First-principles data

When Hf₃TiTa₄Ge₄ (I4mm, No. 107) is calculated with DFT (PBEsol), the K0 is 169 GPa.
When Cd₂Zn₃S₃Se₂ (R3m, No. 160) is calculated with DFT (PBEsol), the K0 is 64 GPa.
We ran MACE-MPA-0 (machine-learned potential) on Zr₂Zn₃Ga (Pmm2, No. 25) and found that its K0 is 97 GPa.
When TaAg2Al3 (P4mm) is calculated with MACE-MPA-0 (machine-learned potential) (remark: doubtful: the cell is unstable against strain in DFT), the K0 is 110 GPa.
We ran MACE-MPA-0 (machine-learned potential) on ZnTaVO₆ (P1, No. 1) and found that its K0 is 41 GPa.
We ran DFT (PBEsol) on BaAl2S2Se2 (Cccm) and found that its K0 is 34 GPa.
When InGa₃TeSeS₂ (Cm, No. 8) is calculated with rVV10, the K0 is 28 GPa.
We ran DFT (PBEsol) on RbPCl₆ (C2/m, No. 12) and found that its K0 is 8 GPa.
When Ag₂ZnCl₄ (I4̄2m, No. 121) is calculated with PET-OMat-S (machine-learned potential), the K0 is 14 GPa.
When vanadium monohydride (Cccm, No. 66) is calculated with DFT (r2SCAN), the K0 is 195 GPa.
When Mg₆In₂N (P4/mmm, No. 123) is calculated with DFT (PBEsol), the K0 is 55 GPa.
When SrMgNiGa (R3m, No. 160) is calculated with MACE-MPA-0 (machine-learned potential), the K0 is 37 GPa.